Calculated properties

Q: What does optB88-vdW//rev-vdW-DF2 give for (CH3)3CNH2* → (CH3)3CNH* + H* on Mo(110) precovered with 10.7 F/nm² (surface cell area 1.12 nm²) (remark: the same calculation in rev-vdW-DF2 missed its lab check on clean surfaces' barriers; the layer has a lower arrangement that the search missed; the layer rearranges into a higher form than its reference, and a lower one may exist; any barrier to entering the layer is left out)?
A: The saddle-point energy with respect to the gaseous reactant is -0.58 eV.

Task: estimate the RPBE//rev-vdW-DF2 result for the reaction Ru(C6H6)(tmm)* → Ru(C6H6)* + tmm* on Ru(0001) precovered with 7.5 CO per nm² (1.59 nm² cell, tmm: trimethylenemethane) (remark: the path may rise further; only an estimate, as no saddle converged).
Answer: saddle-point energy with respect to the gaseous reactant 6.35 eV

Task: estimate the rev-vdW-DF2 result for the reaction AlH3(N(CH3)3)* → AlH2(N(CH3)3)* + H* on Rh(111) precovered with 1.3 hfac per nm² (1.57 nm² cell, hfac: hexafluoroacetylacetonate) (remark: this method missed its lab check on clean surfaces' barriers).
Answer: saddle-point energy with respect to the gaseous reactant -4.58 eV

Q: What does r2SCAN+rVV10//rev-vdW-DF2 give for HF* → F* + H* on Si-terminated TaSi2(10-12) with 19.6 F/nm² preadsorbed (surface cell area 1.53 nm²) (remark: the same calculation in rev-vdW-DF2 missed its lab check on clean surfaces' barriers; the layer has a lower arrangement that the search missed; the surface itself rearranges; counts from the reactant's rearranged layer; the top may be too high, as its layer is in a higher form than the reactant's; may include a further rebuilding of the surface; a lower path, on which other bonds change too, may exist)?
A: The saddle-point energy with respect to the gaseous reactant is 1.72 eV.